{"formula": "monoclinic Ag2Zn3Al3", "sg": "C2/m", "xc": "DFT (r2SCAN)", "cell volume per atom [Å³/atom]": 16}
{"formula": "hexagonal NbVCP", "sg": "P6_3mc", "xc": "DFT (r2SCAN)", "average QTAIM atomic volume of Nb [Å³]": 11.8, "average QTAIM atomic volume of V [Å³]": 8.5, "average QTAIM atomic volume of C [Å³]": 11.4, "average QTAIM atomic volume of P [Å³]": 17.7}